compound & space group & case & theory & remark & result \\
\hline
Zr3Zn & Pmmm & - & DFT-HSE06 & - & ΔH_f -0.05 eV/atom \\
intermetallic CaMgAgEu & F-43m & - & LDA+U+SOC & not the ground state & calculated bandgap 0.00 eV \\
Y2IrNiB2N2 & P-4m2 & - & DFT-PBEsol & - & lowest zone-center optical phonon frequency (negative if imaginary) 122.1 cm^-1; e-ph resistivity at 300 K (I ∥ ab) 26.12 μΩ cm; c-axis ρ_e-ph at 300 K 18.29 μΩ cm; electron-phonon coupling parameter 0.493; conduction-electron mean free path at 300 K 7.390 nm \\
CrSbF6 & R-3 & +1.5% shear strain between [1-100] and [0001] & DFT-PBEsol & - & highest spin magnetic moment among all atomic sites 2.508 Bohr magnetons; E_strain 0.368 meV per atom; σ_shear 0.523 GPa \\
LuAlNb2O8 & Cm & on the lattice of LuGaNb2O8 & DFT-r2SCAN & - & calculated bandgap 3.66 eV \\
barium silver gallium germanide (BaAgGaGe2) & I-4m2 & - & DFT-PBEsol & - & average volume per atom 22.1 Å³/atom \\
ordered In0.8Al0.2P0.8Sb0.2 & Imm2 & +0.75% uniaxial deformation along [010] & DFT-HSE06 & - & calculated direct gap E_g,dir 1.028 eV; E_strain 0.427 meV per atom; uniaxial stress (tension positive) 0.694 GPa \\
potassium copper oxide (KCuO) & I4/mmm & - & SOGGA & without LO-TO splitting & highest optical phonon frequency at Γ 612 cm^-1 \\
intermetallic Sc2MoAl2Ga & C2/m & shear strain of +3.6% between the [010] and [100] directions & DFT (LDA) & - & calculated bandgap 0.00 eV \\
LaGe2TaO8 & I-4m2 & - & DFT-PBEsol & - & ΔH_f -2.34 eV/atom \\
ordered Mg0.5Zn0.5O & R3m & -1% (0001) biaxial strain & DFT-PBEsol & - & lowest zone-center optical phonon frequency (negative if imaginary) 111.7 cm^-1; lattice thermal conductivity at 300 K, averaged over x, y and z 42.88 W/(m·K); lattice contribution to the thermal conductivity normal to the c axis at 300 K 48.56 W/(m·K); c-axis lattice thermal conductivity at 300 K 31.51 W/(m·K); isotopically pure lattice thermal conductivity κ_pure at 300 K, averaged over x, y and z 46.88 W/(m·K) \\
Ga2SiSe & I-42d & -0.5% biaxial strain in the (100) plane & r²SCAN+D3(BJ) & - & calculated direct gap E_g,dir 1.506 eV \\
TlFeB2O6 & R-3 & on the lattice of InFeB2O6 & DFT-HSE06 & - & highest spin magnetic moment among all atomic sites 4.216 Bohr magnetons \\
bcc In & - & - & DFT-HSE06 & - & DOS near E_F (about ±0.2 eV) 0.428 states/eV per atom; mean Fermi speed 16.49 10⁵ m/s \\
eta-Ti3N2 & - & - & PBEsol+DMFT & - & highest long-lived on-site d-electron moment in the paramagnetic (PM) phase 0.095 Bohr magnetons; largest unscreened (instantaneous) d-shell local moment 1.523 Bohr magnetons; ratio of the quasiparticle effective mass to the band mass 1.170 \\
LiAuH2 & R-3m & -1% uniaxial strain along [11-20] & vdW-DF2 & - & average volume per atom 12.1 Å³/atom \\